Computed values

Y2Rh5Zn2Ga [P4/mbm, no. 127] | DFT-r2SCAN | Re εr at 633 nm wavelength -4.4 | imaginary part of the dielectric function at 633 nm 18
Ba2Pd(AsO4)2 [C2/m] | DFT-HSE06 | calculated lowest direct bandgap 3.67 eV | bandgap calculated with spin–orbit coupling (SOC) 3.65 eV
Ba2ScPd3As4 [P-4m2] | DFT-r2SCAN | bare conduction-electron plasma energy Ep 2.88 eV | lowest of the three principal unscreened plasma energies 1.06 eV | lowest plasmon energy 12.37 eV | solar absorptance of an opaque sample 55 % | daylight transmittance of a 10 nm film 43 % | spectral extent of optical hyperbolicity 0.00 eV
Ca2CuAuP2 [P-6m2, no. 187] | DFT-r2SCAN | ωp 1.05 eV | RMS Fermi velocity 2.87 ×10⁵ m/s | interconnect figure of merit ρλ 164 ×10⁻¹⁶ Ω m² | smallest intraband plasma frequency 0.58 eV | maximum Drude plasma frequency 1.22 eV | resistivity × MFP along the best axis 138 ×10⁻¹⁶ Ω m²
W8Mo2Fe [C2/m, no. 12] | DFT-r2SCAN | avg. Bader vol. (W) 16.2 Å³ | avg. Bader vol. (Mo) 14.8 Å³ | avg. Bader vol. (Fe) 12.0 Å³
HfMn2Si2 [I4/mmm, no. 139] | DFT-r2SCAN | magnetization 0.71 T | spin polarization P at the Fermi energy -10 %
ZrVSn [I4/mmm, no. 139] | DFT-r2SCAN | avg. Bader vol. (Zr) 17.0 Å³ | avg. Bader vol. (V) 15.0 Å³ | avg. Bader vol. (Sn) 28.7 Å³
C13H17N5OS2Zn [P-1, no. 2] | r²SCAN+rVV10 | principal component of the electric field gradient at the zinc site -1.01 ×10²¹ V/m² | asymmetry parameter of the electric field gradient at Zn 0.87 | Zn quadrupolar coupling constant CQ (absolute value) 2.97 MHz | highest Zn NQR frequency 0.803 MHz | principal component of the electric field gradient at the oxygen site -16.7 ×10²¹ V/m² | asymmetry parameter of the electric field gradient at O 0.87